N12-SX predicts that HP1-silicon disulfide has a mean electron effective mass of 0.64 electron masses.
GLLB-SC predicts that Pb2MgSe3 (Immm, #71) has a mean electron effective mass of 0.23 electron masses.
r2SCAN predicts that CsKPH5 (Cm) (remark: doubtful) has a mean electron effective mass of 0.81 electron masses.
r2SCAN predicts that BaTeBr (Immm) (remark: doubtful) has a mean electron effective mass of 0.23 electron masses.
r2SCAN predicts that Bi4SiSe8 (F-43m, #216) has a mean electron effective mass of 0.25 electron masses.
rev-vdW-DF2 gives ZrS2 (P63mc) (-1% biaxial strain in the (0001) plane) a mean electron effective mass of 0.63 electron masses.
r2SCAN+rVV10 predicts that C10H6Ga2F4N4 (C2/m, #12) has a mean electron effective mass of 2.82 electron masses.
r2SCAN gives In4GaBN6 (P3, #143) a mean electron effective mass of 0.09 electron masses.